With PBEsol, we obtain for tetragonal ZrVGe (P4/nmm) a formation enthalpy of -0.7 eV per atom.

With PBEsol+D3(BJ), we obtain for monoclinic In$_{6}$Te$_{5}$S (Cm) a formation enthalpy of -0.3 eV per atom.

Calculations on monoclinic Zr$_{2}$CoNi (P2$_{1}$/m) (pressure: 8 GPa) with HSE06 yield a cell volume per atom of 15 Å³ per atom.

Calculations on tetragonal Nb$_{2}$Co (I4/mcm) with HSE12 yield a cell volume per atom of 15 Å³ per atom.

Calculations on tetragonal Ti$_{2}$MoNi (P4/mmm) with r2SCAN+SOC yield a cell volume per atom of 15 Å³ per atom.

Calculations on cubic Ti$_{3}$NbC (Pm$\bar{3}$m) with r2SCAN yield an a of 4.221 Å, a density of 5.487 g/cm³, an average nearest-neighbour interatomic distance of 2.285 Å and a mean nearest-neighbour (NN) distance of carbon for a coordination number of 6 of 2.111 Å.

With PBEsol, we obtain for RbHgScF6 (P312) (+2.4% uniaxial strain along [11-20]) (remark: without LO-TO splitting) a top zone-centre optical mode of 469 cm-1.

With MACE-MPA-0 (machine-learned potential), we obtain for tetragonal HfZrCu$_{2}$ (P4mm) (remark: without LO-TO splitting) a top zone-centre optical mode of 171 cm-1.

With SCAN, we obtain for tetragonal Ag$_{2}$Au (I4/mmm) (+3% equibiaxial strain in (001)) (remark: doubtful) a strain energy per atom of 6.669 meV/atom.

Calculations on TaNb5As2P4 (Imm2) (-3% biaxial strain in the (001) plane, other dimensions held) with optB88-vdW yield a computed band gap of 0.0 eV.

Calculations on rhombohedral Y$_{2}$GeS (R$\bar{3}$m) with mBEEF yield a cell volume per atom of 24 Å³ per atom.

With PET-OMat-S (machine-learned potential), we obtain for monoclinic In$_{2}$Al$_{2}$N$_{3}$Sb (Pm) a Hill shear modulus of 38.97 GPa, a VRH-averaged elastic modulus E of 102.2 GPa, a largest normal-mode wavenumber at the simulation cell's Brillouin-zone center of 686.4 cm-1, a Poisson's ratio from the Hill-averaged bulk and shear moduli of 0.311, a polycrystalline longitudinal sound velocity of 5.103 km/s and an aggregate shear-wave velocity V$_{S}$ of 2.672 km/s.

With MACE-MPA-0 (machine-learned potential), we obtain for Y5SbP4 (Immm) a lowest q = 0 optical phonon frequency ν$_{opt}$ (minus sign if imaginary) of 71.22 cm-1.

With TPSS, we obtain for rhombohedral Al$_{4}$AsSb$_{3}$ (R3m) an electron effective mass m* of 0.13 m0.

With r2SCAN+rVV10, we obtain for trigonal GaAsSiTe (P3m1) a computed band gap of 0.4 eV.

With HSE06, we obtain for tetragonal Fr$_{3}$ScF$_{6}$ (I4/m) (using the Fr$_{3}$LuF$_{6}$ cell parameters) a computed band gap of 7.5 eV.